crystal	symmetry	system	method	result
Nb2TiSiC4	P3m1	[11-20] axis strained uniaxially by +0.8%	DFT (LDA)	calculated band gap 0.00 eV
Sn3Ge2Si3	P3m1	-	HISS	volume 25.5 Å³/atom